{"compound": "TiReGe", "space_group": "P31m", "system": "neutral Ge-on-Ti antisite, 27-atom cell, from the pure elements", "method": "DFT-PBE", "defect formation enthalpy ΔHf [eV]": 3.43}
{"compound": "InYO3", "space_group": "R32", "system": "neutral vacancy on the In sublattice (VIn), 30 atoms per supercell, pure elements as reference", "method": "MACE-MPA-0+D3(BJ) (machine-learned potential)", "defect formation enthalpy ΔHf [eV]": 8.11}
{"compound": "CaCuO2", "space_group": "P4/mmm", "system": "neutral O vacancy, 32-atom cell, from the pure elements", "method": "MACE-MPA-0 (machine-learned potential)", "defect formation enthalpy ΔHf [eV]": 2.50}
{"compound": "RuBiO3", "space_group": "R3c", "system": "neutral vacancy on the Ru sublattice (VRu), 30 atoms per supercell, pure elements as reference", "method": "MACE-MPA-0 (machine-learned potential)", "defect formation enthalpy ΔHf [eV]": -0.85}
{"compound": "Zn3Mg3S5Se", "space_group": "P3m1", "system": "neutral antisite Se on the S sublattice (SeS) (site 5 of 5), 36 atoms per supercell, pure elements as reference", "method": "PBE+D3(BJ)", "remark": "doubtful: it includes the strain energy of another functional's geometry", "defect formation enthalpy ΔHf [eV]": 0.41}
{"compound": "Al2MgO4", "space_group": "Imma", "system": "neutral vacancy on the O sublattice (VO) (next to 3 Al and 1 Mg), 28 atoms per supercell, pure elements as reference", "method": "SevenNet-0 (machine-learned potential)", "defect formation enthalpy ΔHf [eV]": 7.90}
{"compound": "W2Nb2CN3", "space_group": "Pm", "system": "neutral vacancy on the N sublattice (VN) (site 3 of 3), 24 atoms per supercell, pure elements as reference", "method": "PET-MAD-S 1.6 (machine-learned potential)", "defect formation enthalpy ΔHf [eV]": 2.02}
{"compound": "Pb4S2SeTe", "space_group": "P-1", "system": "neutral vacancy on the Te sublattice (VTe), 32 atoms per supercell, pure elements as reference", "method": "DFT (r2SCAN)", "remark": "doubtful: it includes the strain energy of another functional's geometry", "defect formation enthalpy ΔHf [eV]": 1.97}
{"compound": "TaNb3N4", "space_group": "Pmm2", "system": "neutral N vacancy (next to 4 Nb and 2 Ta), 32-atom cell, from the pure elements", "method": "DFT (LDA)", "defect formation enthalpy ΔHf [eV]": 5.35}
{"compound": "HfSe2", "system": "neutral vacancy on the Hf sublattice (VHf) in a sheet, 36-atom simulation cell, Hf-rich chemical potentials", "method": "DFT-PBEsol", "remark": "doubtful", "defect formation enthalpy ΔHf [eV]": 7.26}
{"compound": "W3MoSe6Te2", "space_group": "P-6m2", "system": "neutral Mo-on-Te antisite, 36-atom cell, from the pure elements", "method": "PET-OMat-S (machine-learned potential)", "remark": "doubtful: it includes the strain energy of another functional's geometry", "defect formation enthalpy ΔHf [eV]": 3.32}
{"compound": "CuCaF4", "space_group": "I4/mcm", "system": "neutral antisite Ca on the Cu sublattice (CaCu), 24 atoms per supercell, pure elements as reference", "method": "SevenNet-l3i5 (machine-learned potential)", "defect formation enthalpy ΔHf [eV]": -6.36}